| Crystal | Case | Functional | Remark | +2/+1 trap level above the valence band edge of 4H-SiC [eV] |
|---|---|---|---|---|
| interstitial C near the interface of SiO₂ on the polar faces of 4H-SiC | 6.8 Å into the 4H-SiC from interface 1, the Si face, (0001), of 4H-SiC against SiO2, bonded to 1 C + 2 Si at charge +2, bonded to 1 C + 3 Si at charge -2 | TASK | one site in one model; a lower state of another sort isn't counted; the same calculation in HSE06 missed its lab check | 0.86 |